Computed values

formula, space group, method, remark, result
KCdPS4, I-4, evGW0@r²SCAN, -, calculated band gap 4.8 eV
CrTe3Se8, P-3m1, TM, -, net moment 0.2 μB per atom
CoScC2, Amm2, vdW-DF-C09, -, calculated band gap 0.0 eV
Ta4Cr2C3, P3m1, HSE06, without LO-TO splitting, top optical phonon 712 cm⁻¹